Within DFT (r2SCAN), SrAu2S4 (strontium gold sulfide) (I41/a, #88) (at 600 K) is found to have a 100 × F_cubic/F_harmonic at classical thermal displacements of 24, a Γ_4ph as a percentage of Γ_total for heat-carrying phonons of 14 and a coherences' conductivity κ_C as a percentage of total lattice thermal conductivity of 4.
K4MnMo4O15 (potassium manganese molybdenum oxide) (P-3, #147) (at 300 K) was studied in r²SCAN+U, where its 100 × F_cubic/F_harmonic at classical thermal displacements equals 15, its Γ_4ph as a percentage of Γ_total for heat-carrying phonons equals 16 and its coherences' conductivity κ_C as a percentage of total lattice thermal conductivity equals 46.
FeAlO3 (iron aluminum oxide) (Pna21, #33) (at 600 K) was studied in r²SCAN+U, where its 100 × F_cubic/F_harmonic at classical thermal displacements equals 19, its Γ_4ph as a percentage of Γ_total for heat-carrying phonons equals 9 and its coherences' conductivity κ_C as a percentage of total lattice thermal conductivity equals 29.
Within r²SCAN+U, VP2O7 (C2/c) (at 300 K) is found to have a 100 × F_cubic/F_harmonic at classical thermal displacements of 13, a Γ_4ph as a percentage of Γ_total for heat-carrying phonons of 9 and a coherences' conductivity κ_C as a percentage of total lattice thermal conductivity of 4.
InAlF6 (indium aluminum fluoride) (R-3, #148) (at 300 K) was studied in DFT (r2SCAN), where its 100 × F_cubic/F_harmonic at classical thermal displacements equals 17, its Γ_4ph as a percentage of Γ_total for heat-carrying phonons equals 11 and its coherences' conductivity κ_C as a percentage of total lattice thermal conductivity equals 5.
Within DFT (r2SCAN), CuNb2O6 (C2) (at 300 K) is found to have a 100 × F_cubic/F_harmonic at classical thermal displacements of 16, a Γ_4ph as a percentage of Γ_total for heat-carrying phonons of 9 and a coherences' conductivity κ_C as a percentage of total lattice thermal conductivity of 47.
Within DFT (r2SCAN), Ba4Nb2WO12 (barium niobium tungsten oxide) (R3m, #160) (at 600 K) is found to have a 100 × F_cubic/F_harmonic at classical thermal displacements of 22, a Γ_4ph as a percentage of Γ_total for heat-carrying phonons of 17 and a coherences' conductivity κ_C as a percentage of total lattice thermal conductivity of 51.
Within DFT (r2SCAN), La3ONSe2 (C2/m, #12) (at 300 K) is found to have a 100 × F_cubic/F_harmonic at classical thermal displacements of 15, a Γ_4ph as a percentage of Γ_total for heat-carrying phonons of 12 and a coherences' conductivity κ_C as a percentage of total lattice thermal conductivity of 6.
MgMn2Te4 (magnesium manganese telluride) (Fd-3m, #227) (at 300 K) was studied in r²SCAN+rVV10, where its 100 × F_cubic/F_harmonic at classical thermal displacements equals 24, its Γ_4ph as a percentage of Γ_total for heat-carrying phonons equals 11 and its coherences' conductivity κ_C as a percentage of total lattice thermal conductivity equals 5.
CuCo2(PO4)2 (P-1) (at 600 K) was studied in r²SCAN+U, where its 100 × F_cubic/F_harmonic at classical thermal displacements equals 20, its Γ_4ph as a percentage of Γ_total for heat-carrying phonons equals 13 and its coherences' conductivity κ_C as a percentage of total lattice thermal conductivity equals 10.
Within DFT (r2SCAN), ZrSrGe2O7 (C2, #5) (at 300 K) is found to have a 100 × F_cubic/F_harmonic at classical thermal displacements of 15, a Γ_4ph as a percentage of Γ_total for heat-carrying phonons of 20 and a coherences' conductivity κ_C as a percentage of total lattice thermal conductivity of 15.
Within r²SCAN+U, Cr3B7O13Br (F-43c) (at 600 K) is found to have a 100 × F_cubic/F_harmonic at classical thermal displacements of 14, a Γ_4ph as a percentage of Γ_total for heat-carrying phonons of 12 and a coherences' conductivity κ_C as a percentage of total lattice thermal conductivity of 39.
Within r²SCAN+rVV10, tetradymite-type Bi2Te2Se (R-3m) (at 600 K) is found to have a 100 × F_cubic/F_harmonic at classical thermal displacements of 27, a Γ_4ph as a percentage of Γ_total for heat-carrying phonons of 13 and a coherences' conductivity κ_C as a percentage of total lattice thermal conductivity of 15.
CaTiN2 (calcium titanium nitride) (Pmmn, #59) (at 600 K) was studied in DFT (r2SCAN), where its 100 × F_cubic/F_harmonic at classical thermal displacements equals 19, its Γ_4ph as a percentage of Γ_total for heat-carrying phonons equals 18 and its coherences' conductivity κ_C as a percentage of total lattice thermal conductivity equals 14.
Within r²SCAN+U, Mg4MnO5 (magnesium manganese oxide) (C2/m, #12) (at 300 K) is found to have a 100 × F_cubic/F_harmonic at classical thermal displacements of 13, a Γ_4ph as a percentage of Γ_total for heat-carrying phonons of 7 and a coherences' conductivity κ_C as a percentage of total lattice thermal conductivity of 4.
Within DFT (r2SCAN), NiCu2SiS4 (Fmm2, #42) (at 300 K) is found to have a 100 × F_cubic/F_harmonic at classical thermal displacements of 21, a Γ_4ph as a percentage of Γ_total for heat-carrying phonons of 11 and a coherences' conductivity κ_C as a percentage of total lattice thermal conductivity of 2.